Sr4Ir4TlCdSi2 (I4mm)
functional: PBEsol
average DOS within approximately ±0.4 eV of the Fermi level: 0.419 states/eV per atom
isotropic shear modulus μ (Hill approximation): 34.52 GPa
polycrystalline Young's modulus (Hill): 84.67 GPa
elastic constant C<sub>11</sub>: 147.4 GPa
elastic constant C<sub>12</sub>: 33.92 GPa
elastic constant C<sub>13</sub>: 24.84 GPa

LaZn<sub>4</sub>Ag<sub>2</sub> (I4/mmm)
functional: PBEsol
bulk modulus B: 91 GPa

SrFeRhP<sub>2</sub> (I-4m2)
functional: vdW-DF3-opt2
average DOS within approximately ±0.2 eV of the Fermi level: 0.430 states/eV per atom

MgCdTe2 (R3m)
functional: r2SCAN
ρ: 4.714 g/cc
mean nearest-neighbour (NN) spacing: 2.809 Å
length of lattice vector a: 4.609 Å
cell parameter along the c axis: 22.51 Å
avg. NN distance at the Te site (4 neighbors): 2.820 Å

Cu<sub>2</sub>CdHfS<sub>2</sub>Se<sub>2</sub> (Fmm2)
functional: PBEsol
lowest zone-center optical phonon frequency (negative if imaginary): 44.52 1/cm

Zr<sub>4</sub>SnGe (Imma)
functional: LDA
remark: doubtful: it includes the strain energy of another functional's geometry
alloy formation enthalpy from the P4/nmm parent compounds Zr<sub>2</sub>Ge and Zr<sub>2</sub>Sn: 27.04 meV atom⁻¹

V<sub>4</sub>Mo (R-3m), at 8 GPa
functional: PBEsol
remark: without LO-TO splitting
highest-frequency Γ mode without LO–TO splitting: 284 1/cm

YCo<sub>2</sub>Ge<sub>2</sub> (I4/mmm), under biaxial strain of +3% in the (001) plane
functional: HSE06
average volume per atom: 16.0 A^3/atom

MoCu<sub>3</sub> (Pmmn)
functional: PBEsol
average DOS within approximately ±0.2 eV of the Fermi level: 0.859 states/eV per atom

LuRu2Ga2B (P4/mmm)
functional: HSE06
theoretical band-gap energy: 0.00 eV

VCuNi (P-6m2)
functional: r2SCAN
ρ: 8.207 g/cc
mean nearest-neighbour (NN) spacing: 2.381 Å
length of lattice vector a: 4.077 Å
cell parameter along the c axis: 2.434 Å
avg. NN distance at the Cu site (14 neighbors): 2.619 Å

AlGeTe<sub>2</sub> (R-3m)
functional: r2SCAN
lowest zone-center optical phonon frequency (negative if imaginary): 37.17 1/cm